First-principles data

HfVTe4 (hafnium vanadium telluride) [P2/m], two-dimensional crystal, 2-layer slab
functional: PBE+D3(BJ)
mean NN distance: 2.759 Å
thickness between the outermost atoms: 10.12 Å
average layer spacing d_avg: 6.500 Å

GePbCSn(11-20) surface [R3m], 8.1 Å thick layer
functional: PBEsol
VBM depth below vacuum: 4.3 eV

B2 NiAl [Pm-3m], gallium substitutional on aluminum (Ga_Al), 12.5% Ga-doped
functional: SCAN
D(E) averaged from about 0.4 eV below to about 0.4 eV above EF: 0.433 states/eV per atom

YSc3AlN5 (yttrium scandium aluminum nitride) [R3m], carbon substitutional on nitrogen (C_N) (site 1 of 5), substituted fraction x = 1/15
functional: LDA
remark: doubtful: it includes the strain energy of another functional's geometry
substitution energy E_sub: 5.2 eV